Computed values

1. ordered Mg₀.₅Cd₀.₅Te (space group No. 115): MS0 electron effective mass m* 0.15 m_0
2. LaCu₃Sb₂ (space group No. 164): LDA computed band gap Eg 0.00 eV
3. Mg₃Sn₃Se₂Te₄ (space group No. 12), under uniaxial strain of +2% in the [001] direction: MACE-MPA-0 (machine-learned potential) mean atomic volume 28.6 Å3/atom
4. Co₈Pd₃ (space group No. 12): GGA-PBEsol average nearest-neighbor distance at the 12-coordinate Pd site 2.552 Å
5. ordered BaIn₂.₅Al₁.₅ (space group No. 115), under 1 GPa pressure: GGA-PBEsol (remark: doubtful) average DOS within approximately ±0.2 eV of the Fermi level 0.268 states/eV per atom
6. BaP₂O₄H₄ (space group No. 68), under uniaxial strain of -0.5% in the [001] direction: evGW0@r2SCAN computed direct band gap 8.213 eV
7. chalcopyrite magnesium germanium diphosphide, (001)-plane biaxial strain: +1%: HSE06 computed direct band gap 2.026 eV, mh* (harmonic average over directions) 0.297 m_0, optical transition energy (median) 5.350 eV, elastic strain energy 1.112 meV/atom, mean in-plane normal stress in the tension-positive convention 0.850 GPa [experiment: unstrained MgGeP2 (sphalerite, F-43m): band gap 2.0 eV]
8. face-centered cubic argon, under 6 GPa pressure: rVV10 electron effective mass m* 0.45 m_0 [experiment: Ar (solid, Fm-3m) at ambient pressure: electron mass 0.5 m_e (from Wannier series of Xe impurity, impurity exciton spectra)]
9. InAl₄N₂P₃ (space group No. 160): evGW0@r2SCAN computed direct band gap 0.939 eV
10. Mg₆STeSe₄ (space group No. 12): r²SCAN mean atomic volume 20.9 Å3/atom
11. NbWCu2Al4 (space group C2): HSE06 computed band gap Eg 0.00 eV
12. Zr2MoGe2 (space group P4/mbm), on the lattice of Ti2MoGe2: GGA-PBEsol average DOS within approximately ±0.2 eV of the Fermi level 0.294 states/eV per atom, polycrystalline shear modulus in the Voigt-Reuss-Hill approximation 145.4 GPa, isotropic Young's modulus in the Voigt–Reuss–Hill (VRH) scheme 371.9 GPa, second-order elastic constant C11 441.5 GPa, second-order elastic constant C12 211.7 GPa, second-order elastic constant C13 208.1 GPa
13. Rb₂AgBr₇ (space group No. 139): MS1 electron effective mass m* 0.36 m_0
14. Ti₃Co₄Pt (space group No. 166): r²SCAN crystallographic density Dx 9.462 g/cm3, average nearest-neighbour interatomic distance 2.407 Å, cell length a 4.130 Å, lattice constant c 20.47 Å, average nearest-neighbor distance at the 14-coordinate Pt site 2.712 Å
15. SrSbAsO₆ (space group No. 149): GGA-PBEsol (remark: doubtful) mh* (harmonic average over directions) 4.157 m_0
16. SnGe₃Si₁₀ (space group No. 160): r²SCAN cell length a 3.927 Å, lattice constant c 67.70 Å, crystallographic density Dx 3.402 g/cm3, average nearest-neighbour interatomic distance 2.387 Å
17. Li₂HgSnS₂Te₂ (space group No. 1): r²SCAN crystallographic density Dx 4.773 g/cm3, average nearest-neighbour interatomic distance 2.483 Å, cell length a 7.166 Å, b-axis length 7.348 Å, lattice constant c 8.955 Å
18. K₂CaH₄ (space group No. 139): TPSS mean atomic volume 19.7 Å3/atom
19. Te₄As₃PSe₂ (space group No. 8): HSE06+D3(BJ) computed direct band gap 0.612 eV, mh* (harmonic average over directions) 0.200 m_0
20. NaScS₂ (space group No. 166), under uniaxial strain of -1.5% in the [11-20] direction: optPBE-vdW computed direct band gap 2.321 eV
21. Sc6ZnAl5 (space group Cmmm): GGA-PBEsol E_f -0.46 eV/atom
22. CaCuZnGe2 (space group I-4m2): r2SCAN+SOC average DOS within approximately ±0.2 eV of the Fermi level 0.184 states/eV per atom
23. ZrVMo2N4 (space group P-1): HSE06 computed band gap Eg 0.00 eV
24. Nb₃Se₄ (space group No. 176): r²SCAN B0 78 GPa
25. Ga₅AlP₂As₄ (space group No. 25): PET-MAD-S 1.6 (machine-learned potential) Debye temperature from elastic constants 357.8 K
26. C₁₀H₈Br₂Cl₂N₂Pt (space group No. 2): r2SCAN+D3(BJ) cell length a 3.939 Å, b-axis length 8.304 Å, lattice constant c 10.13 Å, crystallographic density Dx 3.012 g/cm3, average nearest-neighbour interatomic distance 1.327 Å
27. F (elemental fluorine) (space group No. 166), under 6 GPa pressure: LDA computed band gap Eg 2.05 eV
28. LaSnO (space group No. 129): HSE06 mean atomic volume 23.3 Å3/atom
29. Sr₂CuMnO₃Se (space group No. 129): r²SCAN E_f -2.22 eV/atom
30. SrNbF6 (space group Fm-3m): GGA-PBEsol E_f -3.33 eV/atom
31. Cs₂NpBr₆ (space group No. 225): LDA+U mean atomic volume 33.9 Å3/atom
32. ordered Hf₀.₅Ti₀.₅VN₂ (space group No. 25): AM05 (remark: doubtful: it includes the strain energy of another functional's geometry) E_f -1.42 eV/atom